First-principles data

[r²SCAN, with independent particles] Y₃CBi [Cmmm]: film's extinction coefficient k at 365 nm = 2.08, film's refractive index n at 365 nm = 2.96
[r²SCAN] Al₁₆Ni₃Y₄ [P4/mmm]: mean ε2 of the transitions between bands from 800 to 2500 nm = 34.6, mean absorption of a small sphere in water from 700 to 1350 nm = 4.4 μm² per μm³, mean absorption of a small sphere in water from 400 to 700 nm = 10.8 μm² per μm³